Calculated properties

Within MS0, Sc5SbP3Se (space group Cm) (remark: doubtful: it includes the strain energy of another functional's geometry) is found to have an energy of mixing from Sc5Sb4Se and Sc5P4Se in the I4/m structure of 41.44 meV/atom.